elementary step MoBr4* → MoBr3* + Br* on Mo3Si(110) (Si termination) with N(CH3)2 pre-adsorbed at 3.7 per nm², surface cell area 1.35 nm² by rev-vdW-DF2 (remark: this method missed its lab check on clean surfaces' barriers; the layer rearranges into a higher form than its reference, and a lower one may exist; the search may have missed a lower arrangement of the layer; any barrier to entering the layer is left out) -> energy of the activated complex relative to the reactant in the gas phase -2.02 eV
AlSb [F-43m], La on Al's site, neutral, La relaxed off the site, like an interstitial beside a vacancy, 1e20 defects/cm³ by r²SCAN + T-matrix and Boltzmann transport (remark: this method missed its lab check; rough, as an atom is too loosely held to be harmonic) -> lattice thermal conductivity (T = 300 K, boundary mean free path Λb = 20 nm) 3.59 W m⁻¹ K⁻¹, lattice thermal conductivity (T = 300 K, boundary mean free path Λb = 100 nm) 6.08 W m⁻¹ K⁻¹, lattice thermal conductivity (T = 300 K, boundary mean free path Λb = 1000 nm) 8.61 W m⁻¹ K⁻¹
gas-phase dissociative electron attachment e⁻ + TeH(OtBu) → Te(OtBu)⁻ + H by ωB97M-V//ωB97X-D3(BJ) (remark: not checked against measurements) -> reaction threshold energy from thermochemistry at 0 K 0.74 eV
diffusion of the pair of substitutional Cu and a vacancy on Ni sites along the Σ7 (321)[-111] symmetric tilt grain boundary in CsCl-type NiAl by DFT-PBEsol (remark: not checked against measurements) -> defect segregation energy with respect to bulk NiAl (negative = bound) -0.33 eV
Br-substituted ZnTe (F-43m, 3.12% Br occupancy on the Te site, 5.6×10²⁰ cm⁻³), periodic impurity array (q = 0), undoped r2SCAN+rVV10 latt. params., w/o SOC by LAK on r²SCAN geometries (remark: the same calculation in HSE06 missed its lab check; the Fermi level is uncertain; the sampled k-points may miss some valleys) -> EF − EV 2.628 eV, optical band gap widening 0.538 eV
free-standing slab model of the anatase (I41/amd) TiO2 (101) surface containing 6 cation layers, 2×1 supercell, non-passivated, 1 La_Ti and 1 F_O in each 39 Å² cell, dopants placed in the outermost cation layer by r²SCAN+rVV10 (remark: not checked against measurements) -> solution energy (taking up hexagonal La2O3 and HF and giving off rutile TiO2 and H2O) -0.857 eV per La, ΔE_vac(doped) − ΔE_vac(undoped) with ΔE_vac taken as dopant-side face minus far face -2.03 eV
nitrogen vacancy with added fluorine near the interface between Si3N4 and (001) silicon, a-Si3N4 side of interface 1, d = 3.7 Å by HISS (remark: one site in one model; not checked against measurements) -> fluorine binding energy (positive when bound, relative to the free atom) for a charge-conserving reaction at q = +1 4.12 eV, fluorine binding energy (positive when bound, relative to the free atom) for a charge-conserving reaction at q = 0 5.40 eV, binding energy Eb with respect to a free F atom (EF at the Si VBM, Eb > 0 if bound) 5.40 eV, BE relative to gas-phase atomic F (EF = (EC + EV)/2 of Si, positive = favorable binding) 5.31 eV, F binding energy with respect to the isolated atom, Fermi energy at the conduction-band edge of Si (positive if binding is favourable) 4.98 eV
bare α-Al2O3(1-102), Br atom (bonded to Al of the surface; accepting an H bond from O) of reacted HBr (split into Br (on Al) and H (on O)), coverage 0.82 per nm² by PBEsol ΔSCF on r²SCAN+rVV10 geometries (remark: its lab check passed, but had no case like this; other products may be lower) -> EB(Br 3d5/2) (adsorbate-free surface E_vac = 0, calibrated to one experimental line) 73.90 eV
a-Ta2O5 (4.7 OH/nm²), surface Ta atom (bonded to 5 O, and to O of the adsorbate; 1.9 Å below the adsorbate-free surface's top heavy atom) beside reacted acetic acid (split into C2H3O2 (on Ta) and H (on O)), surface concentration Γ = 0.79 nm⁻² by r²SCAN+rVV10 (remark: one small patch, and a learned potential made the glass; the surface is metastable, as it has a lower form; other products may be lower) -> smallest bonded Ta–O distance 1.90 Å, maximum Ta–O bond length 2.08 Å, Ta(surface)-O(adsorbate) bond distance 2.06 Å
single Pb atom adsorbed on clean GaN(10-10) by transition-state theory on PBEsol with r²SCAN+rVV10's prefactor (remark: the same calculation in r2SCAN+rVV10 missed its lab check on barriers; assumes that the spin changes freely along the path) -> per-path rate constant for hopping in the direction with the second-lowest barrier at 25 °C 1.3e-09 s⁻¹, per-path rate constant for hopping in the direction with the second-lowest barrier at 100 °C 2.3e-05 s⁻¹, per-path rate constant for hopping in the direction with the second-lowest barrier at 250 °C 1.7 s⁻¹, per-path rate constant for hopping in the direction with the second-lowest barrier at 400 °C 840 s⁻¹
dissociation of adsorbed Hf(NH2)F into adsorbed Hf(NH)F and H on the Hf/N-terminated HfN(100) surface by harmonic transition-state theory on RPBE//rev-vdW-DF2 (remark: the barrier may be too low, as DFT didn't follow the whole path) -> log10(kf/s⁻¹) at 200 °C 4.9, log10(kf/s⁻¹) at 300 °C 6.3, log10(kf/s⁻¹) at 400 °C 7.3, log10 of the reverse reaction rate per site in s⁻¹ at unit coverages and 300 °C 1.3
unsupported (100) nanosheet comprising 6 cationic layers of c-HfO2 (Fm-3m), after adsorption of 1 H2O per 25 Å² on each of the two surfaces by HSE06 on r²SCAN+rVV10 geometries (remark: not checked against measurements; the film left that phase as it relaxed, and what it became depends on the search; sensitive to the arrangement of H) -> magnitude of the vacuum-level step across the film 0.00 eV
bare Au(111) surface, ordered monolayer of the phosphonic acid C11H26NO3P (R-PO(OH)2 → RPO3H* + ½ H2, R = 11-aminoundecyl), surface density 3.92 molecules per nm², 2 in each cell by rev-vdW-DF2 (remark: this kind of calculation missed its lab check; such tilts were far too large; without the herringbone reconstruction) -> mean tilt angle θ of the tails relative to the surface normal 48 degrees
solute As at a Σ = 3 (110) twist boundary in BCC Mo, solute at the most compressed Mo site of the GB, 1 atom per 0.84 nm² by DFT (r2SCAN) (remark: this method missed its lab check) -> E_seg relative to a substitutional site in bulk Mo (negative if bound) 0.06 eV
HfZrO4 [Pc], Mg_Hf-v_O pair, on the O sublattice with 2 Hf and 1 Zr neighbours, average bond length 2.11 Å, total magnetization 0 μB for q = 0 and 1 μB for q = -1 by hybrid DFT (HSE06) (remark: such values missed their lab check) -> reorganization energy in charge state 0, from the optimized geometry of charge state -1 1.16 eV, HR factor, q = 0, starting at the q = -1 geometry 33, effective vibrational quantum ħΩ at charge 0 along the generalized coordinate Q between charge states 0 and -1 29 meV, reorganization energy in charge state -1, from the optimized geometry of charge state 0 1.06 eV, HR factor, q = -1, starting at the q = 0 geometry 30, effective vibrational quantum ħΩ at charge -1 along the generalized coordinate Q between charge states 0 and -1 29 meV
clean Ru(0001) surface, gain peak (mostly the umbrella of CH3 bonded to C) in the infrared difference spectrum (after less before, reacting groups only, field normal to the surface, 20 cm-1 line width) of the step Cu(acac)2 → Cu(acac)* + acac*, cell area 1.0 nm² by r²SCAN+rVV10 (remark: not checked against measurements; the product may have lower forms) -> increase in infrared intensity per cell (equivalent single line of the same height) 10 km/mol
W [Pm-3n], Br migration by the interstitial mechanism, under 1 bar each of HBr and H2, as if the solution stayed dilute and no compound formed by r²SCAN + harmonic transition-state theory (remark: not checked against measurements; the small cell strains the saddle, raising its energy) -> log10 permeability in atoms/(m·s) at 100 °C -125.6, log10 permeability in atoms/(m·s) at 400 °C -62.2, log10 permeability in atoms/(m·s) at 800 °C -32.6
Si [Fd-3m], Cr dopant at an Si lattice site, 1/2⟨110⟩{001} Lomer edge dislocation,, Burgers vector 1/2⟨110⟩, line along ⟨110⟩, glide plane (001), core structure: 5/7 ring, one defect per 15.4 Å of line by DFT (r2SCAN) (remark: the crystal between the cell's cores is strongly sheared) -> distance between Cr and its closest neighboring atom at the core, charge -1 2.51 Å, q_Löwdin(Cr) at the dislocation core, defect charge q = -1 0.81 e, local magnetic moment of Cr at the dislocation core, charge state -1 (Hirshfeld partitioning) 3.40 μ_B, separation between the most favourable binding site and the centre of the dislocation core in charge state -1 2.9 Å, excess Voronoi volume, in the undecorated dislocation core, of the lowest-energy site for defect charge -1 20.7 %
a-InGaZnO (In:Ga:Zn = 2:3:1), O atom (neighbours Ga at 1.86 Å (which has 4 O), Ga at 2.06 Å (6 O), In at 2.20 Å (5 O), In at 2.23 Å (5 O)), pristine structure from quench run 4, 1 eV line broadening, absolute energy scale set by the measured peak of ZnO by LAK with a full core hole on r²SCAN geometries (remark: such values missed their lab check; a learned potential made the glass) -> O K-edge absorption onset at a cross section of 0.25 Mb 532.23 eV, intensity-weighted mean energy of the O K-edge absorption (528–548 eV) 538.57 eV, 1st peak energy in O K-XANES (of 3 peaks) 533.5 eV, photon energy of O K-edge absorption peak 2 of 3 537.8 eV, O K-edge absorption peak energy (3rd of 3 peaks) 544.7 eV
Ge dangling bond backed by Si_2Ge, with added Cl, in the interface region of SiO2 on a strain-relaxed Si0.5Ge0.5(001) substrate, at a depth of 0.5 Å in the Si0.5Ge0.5 from interface 2 by DFT (r2SCAN) (remark: one site in one model; the site was built around H, so may be tight; a lower structure may be missing; not checked against measurements) -> passivation energy referenced to molecular Cl2 (negative = exothermic, EF at mid-gap of Si0.5Ge0.5) -1.74 eV, reaction energy of passivation by HCl with 1/2 H2 released (negative if exothermic), EF at mid-gap of Si0.5Ge0.5 -0.78 eV
clean Rh(111) surface, Cl atom (in Cl4W; bonded to W, and to Rh of the surface; one of 3 alike) of the adsorbed product of the step WCl5 → WCl4* + Cl*, surface concentration Γ = 1.01 nm⁻² by r²SCAN ΔSCF on r²SCAN+rVV10 geometries (remark: its lab check passed, but had no case like this; the product may have lower forms) -> Cl 2p3/2 core-level binding energy relative to EF (calibrated against one experimental peak) 198.67 eV
Si dangling bond (backed by two Si and one Ge) with B in place of the Si near the interface of HfO2/SiO2 on Si0.75Ge0.25(001) strained to Si, 0.5 Å into Si0.75Ge0.25 from interface 1 (top (001) face of Si0.75Ge0.25, in contact with SiO2) by HISS (remark: one site in one model; the same calculation in HSE06 missed its lab check) -> ε(0/-1) − E_VBM, Si0.75Ge0.25 0.95 eV
SiC [F-43m], In_Si substitutional defect at a 90° Shockley partial with Si core, Burgers vector 1/6⟨112⟩, line along ⟨110⟩, glide plane (111), core structure: glide set, with the double-period reconstruction, one defect per 12.3 Å of line by DFT (r2SCAN) (remark: this method missed its lab check in Si) -> dislocation binding energy with the Fermi level at the middle of the band gap, positive if attractive, defect charge -1 in the bulk and +1 at the dislocation core 1.09 eV, segregation energy to the dislocation for charge state +1, sign chosen so that positive means attraction 2.53 eV, segregation energy to the dislocation for charge state 0, sign chosen so that positive means attraction 1.60 eV, segregation energy to the dislocation for charge state -1, sign chosen so that positive means attraction 1.21 eV
monoclinic (P21/c) Hf0.5Zr0.5O2, clamped to the polar phase's (011) plane at +1% biaxial strain, in its own lowest orientation, one quasi-random Hf16Zr16O64 cell by HSE06 on r²SCAN+rVV10 geometries (remark: not checked against measurements) -> relative energy with respect to the ferroelectric Pca2_1 film 59.5 meV per formula unit